Simulation summary

formula	case	theory	remark	result
gas-phase dissociative ionization e⁻ + SiH2(NMe2) → SiH2⁺ + NMe2 + 2 e⁻	-	B2GP-PLYP-D3(BJ)//ωB97X-D3(BJ)	not checked against measurements	thermochemical threshold energy at 0 K 11.96 eV
Cu_Ta in a-Ta4N5	site-averaged	RPBE on r²SCAN geometries	not checked against measurements; a learned potential made the glass; only 1 site gave a value; sites were chosen for an easy hop of the host's atom	barrier to hop into a neighbouring Ta vacancy 0.40 eV
bare Ru(0001)	methoxo(methyl)bis(methylcyclopentadienyl)hafnium adsorbed on a full inhibitor layer of ethanol (bound by EtOH → C2H5O* + ½ H2; 5.7 per nm²), 1.57 nm² cell, gas at 10 Pa	transition-state theory on rev-vdW-DF2//r²SCAN+rVV10	not checked against measurements; with estimated vibrations	log10 of the equilibrium fractional coverage by the intact molecule, ignoring reactions (250 °C) -10.7
SiPh(OMe)3 adsorbed on β-Si3N4(0001) with 6.0 NH2 and 6.0 NH per nm²	non-dissociative adsorption, θ = 0.67 nm⁻²	rev-vdW-DF2//r²SCAN+rVV10	not checked against measurements	adsorption energy (negative if bound) -0.69 eV